Computed values

Formula & System & Functional & Remark & ⟨Z*$_{aa}$⟩ of H [e] & avg. H Born effective charge (BEC, bb component) [e] & Mean Born effective charge Z*$_{cc}$ of H [e] \\
\hline
perovskite SrZrO$_3$ with 1 Al substituting for Zr and 1 H interstitial per 8 formula units & most stable configuration found, fully relaxed, P1 symmetry, pseudocubic a ≤ b ≤ c & PBEsol on r²SCAN+rVV10 geometries & not checked against measurements & 1.24 & 0.32 & 0.29 \\